Relaxed structures from a DFT study of the etch step *Ta + *OH + HF(g) + HF(g) → *Ta-F + HF(g) + H2O(g) (HF turning OH into H2O, with a second HF as the proton's relay) on amorphous Ta2O5 with 4.7 OH per nm²

They can include metastable forms, forms that only their symmetry keeps from distorting, and reference structures, such as a clean host or a free molecule. Many lattices were held, and may come from another functional. Learned potentials proposed many of the starting structures, and made any amorphous part.

A slab (2 F, 14 H, 66 O and 24 Ta atoms), relaxed in r2SCAN+rVV10 with the first 49 atoms held:
106
Lattice="11.1278 0 0 -0.443 11.4116 0 0 0 30" pbc="T T F"
H 3.724 9.519 6
H 2.882 7.387 6.176
O 2.842 9.295 6.318
O 2.924 6.495 6.567
H 0.595 9.244 6.573
H 1.854 0.684 7.546
O 0.745 9.534 7.479
H 6.773 5.905 7.679
O 9.882 7.999 7.74
O 7.698 6.181 7.752
O 4.599 10.291 7.785
O 2.536 0.328 8.125
O 4.84 5.154 8.054
Ta 2.679 9.712 8.248
Ta 3.183 6.081 8.387
O 7.596 0.341 8.471
O 9.711 10.951 8.577
H 5.228 4.593 8.747
O 1.61 5.16 8.701
O 10.525 2.332 8.774
O 10.202 5.142 8.752
Ta 9.133 6.652 8.841
O 3.209 7.957 8.753
Ta 5.841 0.005 9.033
O 1.934 2.64 8.963
Ta 10.502 9.309 9.037
O 4.866 1.625 9.154
Ta 9.224 1.087 9.33
Ta 0.371 3.85 9.551
O 7.918 2.576 9.663
O 1.227 9.525 9.707
Ta 3.028 1.444 9.814
O 8.508 8.423 9.819
O 3.427 10.754 9.916
O -0.254 7.551 10.129
O 3.652 5.793 10.381
O 8.093 5.995 10.474
O 5.946 4.169 10.618
O 5.814 10.594 10.649
Ta 7.89 4.029 10.814
O 9.86 3.814 10.904
O 9.649 0.663 11.041
O 5.704 8.032 10.97
O 10.435 9.963 11.014
O 1.763 1.004 11.234
O 3.557 2.826 11.165
O 1.224 3.877 11.188
Ta 7.494 7.897 11.373
O 2.809 8.551 11.393
Ta 4.326 4.613 11.553
Ta 0.812 8.42 11.552
Ta 4.379 9.516 11.612
Ta -0.204 11.401 12.218
O 1.206 6.759 12.415
O 7.701 9.412 12.467
O 3.761 11.205 12.511
O -0.038 2.024 12.558
O 8.009 3.504 12.584
Ta 1.958 2.712 12.718
O 10.203 8.107 12.736
O 0.999 9.984 12.727
O 5.365 5.558 12.866
Ta 10.052 3.596 12.961
O 2.929 4.587 12.963
O 9.928 5.436 13.016
O 7.698 6.833 13.012
O 4.847 9.011 13.341
O 3.58 2.277 13.68
O 9.704 11.109 13.698
O 1.627 0.875 13.771
O 0.782 3.932 13.822
Ta 1.763 5.835 14.036
Ta 3.472 0.369 14.086
Ta 9.656 7.027 14.106
O 3.096 7.161 14.165
Ta 8.194 10.161 14.164
Ta 6.484 5.964 14.31
O 6.711 11.328 14.262
O 9.378 3.138 14.731
O 0.157 6.659 14.927
O 8.64 8.49 14.978
O 2.899 10.062 15.01
O 6.279 4.226 15.143
Ta 3.996 8.522 15.134
O 8.311 5.672 15.19
O 5.658 7.233 15.287
O 4.826 0.778 15.479
Ta 7.982 3.747 15.809
O 2.326 5.307 15.821
Ta 6.523 0.326 16.091
O 5.43 9.683 16.127
O 8 10.753 16.183
O 7.364 2.036 16.319
H 1.747 4.915 16.497
H 6.1 9.078 16.474
H 2.983 6.853 16.719
O 3.324 7.773 16.741
H 8.402 10.286 16.922
O 8.442 4.323 17.615
F 0.596 4.653 17.822
H 0.003 5.397 17.871
H 9.223 5.589 17.86
O 6.344 0.125 17.99
F 9.862 6.318 17.976
H 8.472 3.686 18.338
H 5.486 10.808 18.457

A slab (2 F, 14 H, 66 O and 24 Ta atoms), relaxed in r2SCAN+rVV10 with the first 49 atoms held:
106
Lattice="11.1278 0 0 -0.443 11.4116 0 0 0 30" pbc="T T F"
H 3.724 9.519 6
H 2.882 7.387 6.176
O 2.842 9.295 6.318
O 2.924 6.495 6.567
H 0.595 9.244 6.573
H 1.854 0.684 7.546
O 0.745 9.534 7.479
H 6.773 5.905 7.679
O 9.882 7.999 7.74
O 7.698 6.181 7.752
O 4.599 10.291 7.785
O 2.536 0.328 8.125
O 4.84 5.154 8.054
Ta 2.679 9.712 8.248
Ta 3.183 6.081 8.387
O 7.596 0.341 8.471
O 9.711 10.951 8.577
H 5.228 4.593 8.747
O 1.61 5.16 8.701
O 10.525 2.332 8.774
O 10.202 5.142 8.752
Ta 9.133 6.652 8.841
O 3.209 7.957 8.753
Ta 5.841 0.005 9.033
O 1.934 2.64 8.963
Ta 10.502 9.309 9.037
O 4.866 1.625 9.154
Ta 9.224 1.087 9.33
Ta 0.371 3.85 9.551
O 7.918 2.576 9.663
O 1.227 9.525 9.707
Ta 3.028 1.444 9.814
O 8.508 8.423 9.819
O 3.427 10.754 9.916
O -0.254 7.551 10.129
O 3.652 5.793 10.381
O 8.093 5.995 10.474
O 5.946 4.169 10.618
O 5.814 10.594 10.649
Ta 7.89 4.029 10.814
O 9.86 3.814 10.904
O 9.649 0.663 11.041
O 5.704 8.032 10.97
O 10.435 9.963 11.014
O 1.763 1.004 11.234
O 3.557 2.826 11.165
O 1.224 3.877 11.188
Ta 7.494 7.897 11.373
O 2.809 8.551 11.393
Ta 0.809 8.429 11.548
Ta 4.329 4.614 11.555
Ta 4.381 9.512 11.613
Ta -0.202 11.406 12.217
O 1.214 6.758 12.413
O 7.7 9.413 12.469
O 3.777 11.202 12.517
O -0.04 2.027 12.57
O 8.005 3.486 12.569
Ta 1.953 2.716 12.721
O 10.206 8.1 12.726
O 0.997 9.983 12.726
O 5.372 5.551 12.866
Ta 10.026 3.588 12.973
O 2.922 4.592 12.962
O 9.93 5.427 13.027
O 7.707 6.829 13.01
O 4.84 8.984 13.34
O 3.577 2.286 13.683
O 9.706 11.113 13.695
O 1.637 0.869 13.77
O 0.78 3.927 13.841
Ta 1.749 5.84 14.021
Ta 3.489 0.376 14.09
Ta 9.649 7.031 14.105
O 3.085 7.144 14.216
Ta 8.192 10.173 14.161
Ta 6.504 5.937 14.313
O 6.717 11.346 14.261
O 9.306 3.165 14.724
O 0.154 6.669 14.924
O 8.647 8.506 14.978
O 2.929 10.064 15.01
O 6.353 4.202 15.111
Ta 4.023 8.52 15.147
O 8.33 5.708 15.223
O 5.654 7.192 15.3
O 4.842 0.801 15.476
Ta 8.044 3.807 15.941
O 2.305 5.293 15.85
Ta 6.55 0.373 16.091
O 5.462 9.683 16.102
O 8.014 10.785 16.179
O 7.38 2.067 16.355
H 1.709 4.749 16.376
H 6.142 9.093 16.455
H 2.942 6.901 16.747
O 3.338 7.796 16.77
H 8.428 10.354 16.932
F 9.303 4.069 17.404
H 5.868 4.612 17.596
O 6.829 4.675 17.631
O 6.321 0.114 17.978
H 5.439 10.78 18.395
H 7.152 4.7 18.556
H 9.014 4.435 18.915
F 8.478 4.676 19.663

A slab (2 F, 14 H, 66 O and 24 Ta atoms), relaxed in r2SCAN+rVV10 with the first 49 atoms held:
106
Lattice="11.1278 0 0 -0.443 11.4116 0 0 0 30" pbc="T T F"
H 3.724 9.519 6
H 2.882 7.387 6.176
O 2.842 9.295 6.318
O 2.924 6.495 6.567
H 0.595 9.244 6.573
H 1.854 0.684 7.546
O 0.745 9.534 7.479
H 6.773 5.905 7.679
O 9.882 7.999 7.74
O 7.698 6.181 7.752
O 4.599 10.291 7.785
O 2.536 0.328 8.125
O 4.84 5.154 8.054
Ta 2.679 9.712 8.248
Ta 3.183 6.081 8.387
O 7.596 0.341 8.471
O 9.711 10.951 8.577
H 5.228 4.593 8.747
O 1.61 5.16 8.701
O 10.525 2.332 8.774
O 10.202 5.142 8.752
Ta 9.133 6.652 8.841
O 3.209 7.957 8.753
Ta 5.841 0.005 9.033
O 1.934 2.64 8.963
Ta 10.502 9.309 9.037
O 4.866 1.625 9.154
Ta 9.224 1.087 9.33
Ta 0.371 3.85 9.551
O 7.918 2.576 9.663
O 1.227 9.525 9.707
Ta 3.028 1.444 9.814
O 8.508 8.423 9.819
O 3.427 10.754 9.916
O -0.254 7.551 10.129
O 3.652 5.793 10.381
O 8.093 5.995 10.474
O 5.946 4.169 10.618
O 5.814 10.594 10.649
Ta 7.89 4.029 10.814
O 9.86 3.814 10.904
O 9.649 0.663 11.041
O 5.704 8.032 10.97
O 10.435 9.963 11.014
O 1.763 1.004 11.234
O 3.557 2.826 11.165
O 1.224 3.877 11.188
Ta 7.494 7.897 11.373
O 2.809 8.551 11.393
Ta 0.811 8.429 11.548
Ta 4.33 4.613 11.557
Ta 4.378 9.514 11.611
Ta 0.228 0.003 12.208
O 1.226 6.762 12.412
O -0.056 2.039 12.543
O 7.712 9.418 12.461
O 3.732 11.197 12.498
O 8.003 3.503 12.59
Ta 1.942 2.72 12.711
O 10.214 8.107 12.72
O 1.007 10 12.716
O 5.374 5.52 12.898
Ta 10.029 3.592 12.989
O 2.926 4.581 12.96
O 9.953 5.437 12.979
O 7.694 6.834 13.002
O 4.826 9.017 13.35
O 3.544 2.245 13.673
O 9.703 11.105 13.697
O 1.567 0.873 13.77
O 0.786 3.929 13.838
Ta 1.751 5.831 14.023
Ta 3.395 0.329 14.06
Ta 9.657 7.011 14.08
O 3.095 7.14 14.208
Ta 8.207 10.146 14.16
O 6.659 11.285 14.186
Ta 6.476 5.981 14.347
O 9.402 3.17 14.762
O 0.154 6.651 14.915
O 8.663 8.491 14.962
O 2.869 10.041 15.012
O 8.331 5.687 15.142
Ta 3.995 8.517 15.151
O 6.255 4.362 15.337
O 5.693 7.32 15.281
O 4.752 0.775 15.45
O 2.334 5.285 15.826
Ta 6.482 0.356 15.938
Ta 8.016 3.796 15.885
O 7.955 10.787 16.134
O 7.306 2.038 16.153
O 5.368 9.75 16.189
H 1.827 4.668 16.364
H 6.055 9.17 16.547
H 2.986 6.863 16.774
O 3.342 7.774 16.766
H 8.438 10.571 16.941
O 8.548 4.17 17.611
O 6.44 0.233 17.976
H 8.852 3.58 18.349
H 5.452 10.952 18.365
H 7.595 0.272 18.538
F 8.606 0.262 18.886
H 9.065 1.596 19.221
F 9.351 2.509 19.409

A slab (2 F, 14 H, 66 O and 24 Ta atoms), relaxed in r2SCAN+rVV10 with the first 49 atoms held:
106
Lattice="11.1278 0 0 -0.443 11.4116 0 0 0 30" pbc="T T F"
H 3.724 9.519 6
H 2.882 7.387 6.176
O 2.842 9.295 6.318
O 2.924 6.495 6.567
H 0.595 9.244 6.573
H 1.854 0.684 7.546
O 0.745 9.534 7.479
H 6.773 5.905 7.679
O 9.882 7.999 7.74
O 7.698 6.181 7.752
O 4.599 10.291 7.785
O 2.536 0.328 8.125
O 4.84 5.154 8.054
Ta 2.679 9.712 8.248
Ta 3.183 6.081 8.387
O 7.596 0.341 8.471
O 9.711 10.951 8.577
H 5.228 4.593 8.747
O 1.61 5.16 8.701
O 10.525 2.332 8.774
O 10.202 5.142 8.752
Ta 9.133 6.652 8.841
O 3.209 7.957 8.753
Ta 5.841 0.005 9.033
O 1.934 2.64 8.963
Ta 10.502 9.309 9.037
O 4.866 1.625 9.154
Ta 9.224 1.087 9.33
Ta 0.371 3.85 9.551
O 7.918 2.576 9.663
O 1.227 9.525 9.707
Ta 3.028 1.444 9.814
O 8.508 8.423 9.819
O 3.427 10.754 9.916
O -0.254 7.551 10.129
O 3.652 5.793 10.381
O 8.093 5.995 10.474
O 5.946 4.169 10.618
O 5.814 10.594 10.649
Ta 7.89 4.029 10.814
O 9.86 3.814 10.904
O 9.649 0.663 11.041
O 5.704 8.032 10.97
O 10.435 9.963 11.014
O 1.763 1.004 11.234
O 3.557 2.826 11.165
O 1.224 3.877 11.188
Ta 7.494 7.897 11.373
O 2.809 8.551 11.393
Ta 4.326 4.61 11.555
Ta 0.793 8.429 11.556
Ta 4.365 9.529 11.563
Ta -0.229 11.408 12.235
O 1.254 6.765 12.426
O 7.696 9.389 12.487
O 3.767 11.147 12.533
O -0.04 2.033 12.553
O 8.005 3.517 12.594
Ta 1.955 2.707 12.714
O 10.231 8.083 12.723
O 0.996 9.994 12.718
O 5.378 5.514 12.874
Ta 10.031 3.585 12.994
O 2.928 4.577 12.967
O 9.99 5.422 12.98
O 7.717 6.801 12.981
O 4.879 8.984 13.327
O 3.58 2.231 13.642
O 9.673 11.107 13.697
O 1.599 0.87 13.789
O 0.802 3.91 13.86
Ta 1.723 5.816 14.025
Ta 3.441 0.337 14.1
Ta 9.644 7.001 14.092
Ta 8.167 10.15 14.202
O 6.649 11.272 14.242
Ta 6.516 5.92 14.314
O 3.048 7.147 14.283
O 9.406 3.153 14.764
O 0.146 6.629 14.93
Ta 4.101 8.542 15.011
O 8.654 8.458 14.95
O 2.874 9.973 14.959
O 8.345 5.649 15.135
O 5.693 7.222 15.238
O 6.284 4.268 15.268
O 4.734 0.745 15.497
Ta 7.999 3.728 15.888
O 2.367 5.31 15.852
Ta 6.472 0.285 16.084
O 5.34 9.651 16.135
O 7.324 1.99 16.187
O 7.913 10.641 16.198
H 1.88 4.678 16.391
H 3.063 6.665 16.597
O 3.51 7.535 16.827
H 5.933 9.207 16.84
H 7.998 9.963 16.892
H 4.243 7.32 17.477
O 8.559 4.193 17.613
F 6.818 8.842 17.938
O 6.383 0.055 17.955
H 8.306 4.925 18.185
H 6.15 7.772 18.214
F 5.516 6.967 18.333
H 6.155 10.652 18.435

A slab (2 F, 14 H, 66 O and 24 Ta atoms), relaxed in r2SCAN+rVV10 with the first 49 atoms held:
106
Lattice="11.1278 0 0 -0.443 11.4116 0 0 0 30" pbc="T T F"
H 3.724 9.519 6
H 2.882 7.387 6.176
O 2.842 9.295 6.318
O 2.924 6.495 6.567
H 0.595 9.244 6.573
H 1.854 0.684 7.546
O 0.745 9.534 7.479
H 6.773 5.905 7.679
O 9.882 7.999 7.74
O 7.698 6.181 7.752
O 4.599 10.291 7.785
O 2.536 0.328 8.125
O 4.84 5.154 8.054
Ta 2.679 9.712 8.248
Ta 3.183 6.081 8.387
O 7.596 0.341 8.471
O 9.711 10.951 8.577
H 5.228 4.593 8.747
O 1.61 5.16 8.701
O 10.525 2.332 8.774
O 10.202 5.142 8.752
Ta 9.133 6.652 8.841
O 3.209 7.957 8.753
Ta 5.841 0.005 9.033
O 1.934 2.64 8.963
Ta 10.502 9.309 9.037
O 4.866 1.625 9.154
Ta 9.224 1.087 9.33
Ta 0.371 3.85 9.551
O 7.918 2.576 9.663
O 1.227 9.525 9.707
Ta 3.028 1.444 9.814
O 8.508 8.423 9.819
O 3.427 10.754 9.916
O -0.254 7.551 10.129
O 3.652 5.793 10.381
O 8.093 5.995 10.474
O 5.946 4.169 10.618
O 5.814 10.594 10.649
Ta 7.89 4.029 10.814
O 9.86 3.814 10.904
O 9.649 0.663 11.041
O 5.704 8.032 10.97
O 10.435 9.963 11.014
O 1.763 1.004 11.234
O 3.557 2.826 11.165
O 1.224 3.877 11.188
Ta 7.494 7.897 11.373
O 2.809 8.551 11.393
Ta 4.321 4.609 11.557
Ta 0.797 8.418 11.563
Ta 4.366 9.527 11.567
Ta -0.217 11.404 12.226
O 1.261 6.78 12.455
O 7.701 9.397 12.479
O 3.774 11.173 12.516
O -0.039 2.031 12.554
O 8.006 3.514 12.593
Ta 1.952 2.717 12.712
O 10.215 8.083 12.723
O 0.997 9.987 12.722
O 5.378 5.502 12.881
Ta 10.03 3.586 12.984
O 2.913 4.603 12.957
O 9.976 5.425 12.996
O 7.703 6.811 12.998
O 4.86 8.989 13.326
O 3.581 2.272 13.656
O 9.686 11.111 13.692
O 1.622 0.877 13.777
O 0.79 3.91 13.854
Ta 3.471 0.369 14.084
Ta 1.712 5.805 14.075
Ta 9.631 7.013 14.099
Ta 8.173 10.166 14.186
O 6.687 11.309 14.244
Ta 6.502 5.908 14.327
O 2.995 7.174 14.406
O 9.406 3.143 14.758
O 0.127 6.633 14.945
O 8.65 8.483 14.971
Ta 4.085 8.558 15.042
O 2.907 10.038 14.978
O 8.345 5.655 15.152
O 5.644 7.196 15.24
O 6.296 4.255 15.28
O 4.812 0.785 15.452
O 2.337 5.183 15.827
Ta 8.035 3.748 15.898
Ta 6.506 0.326 16.104
O 5.47 9.677 16.072
O 7.995 10.762 16.197
O 7.375 2.019 16.287
H 1.982 4.397 16.253
H 5.866 9.159 16.807
H 8.3 10.209 16.924
H 3.086 7.131 16.989
O 3.618 7.943 16.967
O 8.6 4.23 17.624
H 4.959 7.786 17.745
O 6.192 0.091 17.952
H 3.419 9.169 17.951
F 5.853 7.975 18.084
H 5.079 10.913 18.345
H 8.415 3.827 18.477
F 3.505 9.961 18.495

A slab (1 F, 11 H, 65 O and 24 Ta atoms), relaxed in r2SCAN+rVV10 with the first 49 atoms held:
101
Lattice="11.1278 0 0 -0.443 11.4116 0 0 0 30" pbc="T T F"
H 3.724 9.519 6
H 2.882 7.387 6.176
O 2.842 9.295 6.318
O 2.924 6.495 6.567
H 0.595 9.244 6.573
H 1.854 0.684 7.546
O 0.745 9.534 7.479
H 6.773 5.905 7.679
O 9.882 7.999 7.74
O 7.698 6.181 7.752
O 4.599 10.291 7.785
O 2.536 0.328 8.125
O 4.84 5.154 8.054
Ta 2.679 9.712 8.248
Ta 3.183 6.081 8.387
O 7.596 0.341 8.471
O 9.711 10.951 8.577
H 5.228 4.593 8.747
O 1.61 5.16 8.701
O 10.525 2.332 8.774
O 10.202 5.142 8.752
Ta 9.133 6.652 8.841
O 3.209 7.957 8.753
Ta 5.841 0.005 9.033
O 1.934 2.64 8.963
Ta 10.502 9.309 9.037
O 4.866 1.625 9.154
Ta 9.224 1.087 9.33
Ta 0.371 3.85 9.551
O 7.918 2.576 9.663
O 1.227 9.525 9.707
Ta 3.028 1.444 9.814
O 8.508 8.423 9.819
O 3.427 10.754 9.916
O -0.254 7.551 10.129
O 3.652 5.793 10.381
O 8.093 5.995 10.474
O 5.946 4.169 10.618
O 5.814 10.594 10.649
Ta 7.89 4.029 10.814
O 9.86 3.814 10.904
O 9.649 0.663 11.041
O 5.704 8.032 10.97
O 10.435 9.963 11.014
O 1.763 1.004 11.234
O 3.557 2.826 11.165
O 1.224 3.877 11.188
Ta 7.494 7.897 11.373
O 2.809 8.551 11.393
Ta 0.811 8.428 11.546
Ta 4.326 4.611 11.555
Ta 4.379 9.515 11.613
Ta -0.206 11.405 12.218
O 1.214 6.758 12.403
O 7.701 9.412 12.467
O 3.767 11.206 12.511
O -0.041 2.03 12.561
O 8.013 3.502 12.587
Ta 1.955 2.714 12.718
O 10.203 8.105 12.719
O 0.996 9.986 12.726
O 5.374 5.516 12.891
Ta 10.044 3.597 12.968
O 2.92 4.592 12.953
O 9.948 5.436 13
O 7.696 6.828 13.006
O 4.831 8.999 13.343
O 3.575 2.284 13.683
O 9.701 11.114 13.696
O 1.627 0.875 13.77
O 0.787 3.927 13.839
Ta 1.75 5.842 14.018
Ta 3.476 0.372 14.086
Ta 9.652 7.027 14.093
O 3.08 7.153 14.201
Ta 8.192 10.163 14.163
Ta 6.49 5.959 14.328
O 6.704 11.317 14.255
O 9.39 3.178 14.754
O 0.154 6.665 14.918
O 8.65 8.492 14.974
O 2.898 10.064 15.01
Ta 4 8.529 15.146
O 8.331 5.688 15.172
O 6.3 4.273 15.252
O 5.666 7.248 15.282
O 4.826 0.786 15.471
O 2.342 5.285 15.82
Ta 8.025 3.779 15.877
Ta 6.53 0.348 16.085
O 5.424 9.691 16.128
O 7.996 10.754 16.18
O 7.374 2.045 16.275
H 1.856 4.637 16.337
H 6.094 9.094 16.486
H 2.981 6.869 16.755
O 3.336 7.782 16.758
H 8.399 10.304 16.929
F 8.567 4.253 17.594
O 6.338 0.143 17.977
H 5.473 10.837 18.455
